Computed values

HSE06 hybrid DFT predicts that a (001)-oriented surface of Ba-Cu-Ga compound BaCuGa2 (No. 63) (thickness t = 3.5 Å) has a near-Fermi-level density of states (DOS, window half-width ≈ 0.2 eV) of 0.736 states/eV per atom.